Simulation summary

α-cristobalite SiO2(101) with a single-silanol density of 4.9 nm⁻², band of the O-H stretch of OH bonded to Ru and Si (one mode per cell) at the reacting site before the step O-Ru(EtCp)* + N2H4 → O-Ru(NHNH2)* + EtCpH (earlier: Ru(EtCp)(dmpd) binds at O-H and loses dmpd as Hdmpd; dmpd = 2,4-dimethylpentadienyl), 1.6 nm² surface cell
functional: rev-vdW-DF2
remark: not checked against measurements
per-cell infrared absorption intensity for light polarized normal to the surface: 5.9 km/mol